Simulation summary

Formula; Symmetry; Theory; Result
CdGa2SnAs4; I-42m; r2SCAN+rVV10; "effective hole mass parallel to the ab plane 0.31 m₀; hole mass parallel to the c-axis 0.38 m₀"
TlCrF4; C2/c; r2SCAN+U; "hole effective mass at 13° from the a* axis 2.6 m₀; b-axis hole mass mh,b 6.8 m₀; hole effective mass mh* at 13° from [001] 12 m₀"
BaNNb₃O₇; Cm; r²SCAN; "hole mass parallel to the c-axis 1.4 m₀; hole effective mass along a 18 m₀"
NiO₄STl; P2₁/m; r2SCAN+U; "hole effective mass along a 0.28 m₀; b-axis hole mass mh,b 20 m₀; mh* (⊥ ab plane) 36 m₀"
Cl₂F₃Rb₅; C2/m; r2SCAN+rVV10; "b-axis hole mass mh,b 1.5 m₀; effective mass of holes at 5° to the ab-plane normal 24 m₀"
C₁₈F₁₆; P1̄; r2SCAN+rVV10; "hole mass 5° off the a-axis 4.2 m₀; hole mass along an axis tilted 6° from [011̄] 33 m₀"
sodium aluminum vanadium chloride (NaAlVCl₆); P3̄1c; r2SCAN+U; "effective hole mass parallel to the ab plane 19 m₀; hole mass parallel to the c-axis 40 m₀"
AgHg2AlS4; I-42m; r²SCAN; "effective hole mass parallel to the ab plane 1.5 m₀; hole mass parallel to the c-axis 2.8 m₀"
Ag₂O₅S₂Sc₂Sr₃; I4/mmm; r²SCAN; effective hole mass parallel to the ab plane 0.89 m₀
calcium cobalt iridium oxide (Ca₂CoIrO₆); P2₁/c; r2SCAN+U; "b-axis hole mass mh,b 4.3 m₀; hole effective mass mh* at 15° from [001] 8.5 m₀; hole effective mass at 15° from the a* axis 12 m₀"
potassium magnesium protactinium oxide (K₃Mg₂PaO₆); C2/m; r²SCAN; "b-axis hole mass mh,b 1.5 m₀; hole mass 3° off the a-axis 1.8 m₀; effective mass of holes at 3° to the ab-plane normal 8.0 m₀"
Cl₈H₂PbSn; C2/m; r2SCAN+rVV10; "hole mass parallel to the c-axis 0.55 m₀; b-axis hole mass mh,b 4.1 m₀; mh* normal to the bc plane 30 m₀"
sodium copper thorium telluride (NaCuThTe₃); Cmcm; r2SCAN+rVV10; "hole effective mass along a 0.34 m₀; hole mass parallel to the c-axis 1.5 m₀; b-axis hole mass mh,b 14 m₀"
BaCaO₄; P1̄; r²SCAN; "hole mass along an axis tilted 5° from [111̄] 0.94 m₀; hole mass along an axis tilted 5° from [111] 1.4 m₀; hole mass along an axis tilted 6° from [11̄0] 18 m₀"
TiSn4O10; P-1; r²SCAN; "hole mass 12° off the a-axis 1.5 m₀; hole effective mass at 25° from the b axis 1.6 m₀; hole mass along an axis tilted 9° from [011̄] 2.3 m₀"
zinc manganese sulfide (Zn₂MnS₃); Cc; r²SCAN; "hole mass 8° off the a-axis 1.2 m₀; b-axis hole mass mh,b 1.5 m₀; effective mass of holes at 8° to the ab-plane normal 4.9 m₀"
Ba2LaGaTe5; P-1; r2SCAN+rVV10; "effective mass of holes at 12° to the ab-plane normal 0.26 m₀; hole effective mass at 4° from the b axis 1.2 m₀; hole effective mass at 8° from the a* axis 1.6 m₀"
Ru(TeO3)2; P21/c; r²SCAN; "hole mass parallel to the c-axis 3.8 m₀; b-axis hole mass mh,b 7.8 m₀; mh* normal to the bc plane 16 m₀"
caesium triiodide; Pnma; r2SCAN+rVV10; "hole effective mass along a 1.8 m₀; hole mass parallel to the c-axis 4.1 m₀; b-axis hole mass mh,b 5.8 m₀"
yttrium magnesium selenide (Y₄MgSe₇); Cm; r2SCAN+rVV10; "effective mass of holes at 2° to the ab-plane normal 0.29 m₀; hole mass 2° off the a-axis 1.1 m₀; b-axis hole mass mh,b 2.0 m₀"
Rb4Cd3Cl10; I4/mmm; r2SCAN+rVV10; effective hole mass parallel to the ab plane 1.0 m₀
silver zirconium chloride (Ag₂ZrCl₆); R3̄; r2SCAN+rVV10; "effective hole mass parallel to the ab plane 3.2 m₀; hole mass parallel to the c-axis 6.7 m₀"
HfTiGe2O8; I-4m2; r²SCAN; "effective hole mass parallel to the ab plane 1.7 m₀; hole mass parallel to the c-axis 4.1 m₀"
cesium copper antimonide (Cs₂CuSb); Cmcm; r2SCAN+rVV10; "hole effective mass along a 1.3 m₀; hole mass parallel to the c-axis 2.6 m₀; b-axis hole mass mh,b 7.7 m₀"
C₂H₅ClCuO₄; P2₁/c; r2SCAN+rVV10; "hole mass parallel to the c-axis 1.8 m₀; mh* normal to the bc plane 17 m₀; b-axis hole mass mh,b 48 m₀"
stannic sulfide; R3̄m; r2SCAN+rVV10; "effective hole mass parallel to the ab plane 2.4 m₀; hole mass parallel to the c-axis 0.57 m₀"
erbium yttrium sulfide (ErY₃S₆); R3̄; r2SCAN+rVV10; "effective hole mass parallel to the ab plane 1.0 m₀; hole mass parallel to the c-axis 1.7 m₀"
rubidium potassium silver bromide (RbK₂AgBr₄); Cmcm; r2SCAN+rVV10; "hole mass parallel to the c-axis 1.6 m₀; hole effective mass along a 3.2 m₀; b-axis hole mass mh,b 17 m₀"
C₇H₈ClCuN₃O₂; P1̄; r2SCAN+rVV10; hole mass along an axis tilted 16° from [011] 40 m₀
lead iron bromide (PbFeBr₅); C2/c; r2SCAN+U+rVV10; "hole mass parallel to the c-axis 0.26 m₀; mh* normal to the bc plane 2.3 m₀; b-axis hole mass mh,b 8.2 m₀"
C2H3CuN4S; P21/c; r2SCAN+rVV10; "hole mass parallel to the c-axis 6.8 m₀; b-axis hole mass mh,b 19 m₀"
AlSCl; C2/m; r2SCAN+rVV10; "hole mass along an axis tilted 23° from [101] 0.92 m₀; b-axis hole mass mh,b 2.1 m₀; hole mass along an axis tilted 20° from [101̄] 4.5 m₀"